Computed values

Compound & Space group & Case & Method & Remark & Result \\
\hline
La$_{4}$Ir & I4$_{1}$/amd, No. 141 & - & r²SCAN & - & second-highest principal plasma energy divided by the highest 1; flat-surface solar absorptance 36 %; luminous transmittance in daylight (10 nm film) 31 %; plasmonic quality factor −ε$_{1}$/ε$_{2}$ at 633 nm 0.62; optical reflectance for 633 nm light 67 %; polarization contrast in reflectance at 633 nm 13 points \\
CsHg2Cl5 & P21/m & - & r²SCAN+rVV10 & - & computed min. direct gap 2.97 eV \\
Sc$_{2}$MgGa$_{2}$ & P4/mbm, No. 127 & - & r²SCAN & - & ρ$_{el}$-ph (T = 300 K, lowest-resistivity direction) 30.18 micro-ohm cm \\
ZnBeSe$_{2}$ & I$\bar{4}$2d, No. 122 & - & a thermal average over PBEsol's bands (fitted to HSE06's, with spin-orbit coupling) & - & conductivity effective mass of holes from the HSE06 band structure 0.654 m0 \\
HgInPSe & R3m & - & r²SCAN+rVV10 & - & net magnetic moment μ 0.00 μB per atom \\
BeZnPb$_{2}$As$_{4}$ & I$\bar{4}$, No. 82 & temperature: 300 & Boltzmann equation in the hybrid HSE06 & k-mesh untested & average κ$_{L}$ at 300 K (HSE06, BTE) 10.30 W/(m K); min. principal κ$_{L}$ (300 K, BTE, HSE06) 9.03 W/(m K); ratio of maximum to minimum directional lattice thermal conductivity at 300 K from the Boltzmann transport equation with HSE06 1.21 \\
AgZnInTe3 & I-42d & (110) surface & r²SCAN+rVV10 & - & ionization energy 5.34 eV \\
TbHBr$_{2}$ & P6$_{3}$/mmc, No. 194 & - & a thermal average over PBEsol's bands (fitted to HSE06's) & - & electron conductivity effective mass (HSE06) 1.118 m0 \\
Li$_{7}$NbO$_{6}$ & R3, No. 146 & - & r²SCANh, of the electrons alone, at long wavelengths & - & optical birefringence 0.042; refr. index 1.810 \\
α-NaCoO$_{2}$ & - & - & r²SCAN+U & - & shear elastic modulus 107 GPa; tensile modulus 262 GPa \\
Y$_{8}$InSe$_{4}$ & I4/m, No. 87 & - & r²SCAN & - & K$_{0}$ 64 GPa \\
Nd$_{2}$Ga$_{2}$Se & R$\bar{3}$m, No. 166 & - & HSE & 4f levels left out & computed band-gap energy 0.00 eV \\
Y4Sb3Te & Pmmm & - & r²SCAN+rVV10 & - & polarization contrast in reflectance at 633 nm 2 points; color coordinate difference a* − b* -2.2 \\
CuPN$_{2}$ & I$\bar{4}$2d, No. 122 & - & HSE & - & computed band-gap energy 3.33 eV \\
ZnAlON & P3m1, No. 156 & - & r²SCAN+rVV10 & - & calculated density 4.66 g/cm3; energy above the lowest-energy combination of other phases 6 meV/atom; atomisation energy per atom 4.99 eV per atom \\
Pt5HgP & P4/mmm & (113) surface & r²SCAN & perhaps lowered by a distortion & surface energy 1.37 J/m^2 \\